First-principles data

At the ωB97M-V//r2SCAN+rVV10 level, the reaction Al(PMe3)2* + 3 F* → Al vacancy + AlF3(PMe3)2(g) at a top Al atom (originally bonded to 3 F and 3 O) on F-terminated α-Al2O3(0001) (10.2 F/nm²) (1.37 nm² cell of a rebuilt version of the surface) (remark: not checked against measurements; a state may be metastable; the starting site has a lower form; the surface has many rebuilt forms, and lower ones may exist) shows a desorption energy of the etching product of 4.69 eV.
According to ωB97M-V//r2SCAN+rVV10, the reaction Al(NH2)2* + F* → Al vacancy + AlF(NH2)2(g) at a top Al atom (originally bonded to 5 F) on α-AlF3(01-12) at its fivefold-coordinated site (simulation cell with a 1.92 nm² cross-section parallel to the surface) (remark: not checked against measurements) has a desorption energy of the etching product of 5.91 eV.